Formula & System & Functional & Remark & Minimum Mg–O interatomic distance in charge state +3 [Å] & Δr(Mg) from the lattice site, q = +3 [Å] \\
\hline
cubic lanthanum sesquioxide & point defect Mg$_{La}$, at the 8a Wyckoff position with 6 O nearest neighbours, average distance 2.45 Å & hybrid DFT (HSE06) & this charge state isn't settled & 1.98 & 0.72 \\